{"formula": "Q³ α-cristobalite SiO2(101) surface (4.9 SiOH nm⁻²)", "case": "band of the Si-O stretch of OH bonded to Hf and Si (mixed with the motion of the slab's own bonds; one mode per cell) at the reacting site after the step Hf-O-H* + SiH3(NiPr2) → Hf-O-SiH3* + HNiPr2 (earlier: HfCl4 binds at O-H and loses Cl as HCl, then H2O replaces the grafted group's Cl with OH, releasing HCl (three times)), 1.6 nm² cell", "xc": "rev-vdW-DF2", "remark": "such values missed their lab check in r2SCAN+rVV10; the product may have lower forms", "harmonic wavenumber [cm-1]": 822}
{"formula": "Si", "case": "O interstitial complexed with an O interstitial (O_i–O_i), charge 0, Cs symmetry, local vibrational mode: the 2nd highest of 4, an asymmetric Si-O-Si stretch", "xc": "PBEsol at r2SCAN's lattice", "harmonic wavenumber (64-site cell, one k-point) [cm-1]": 941}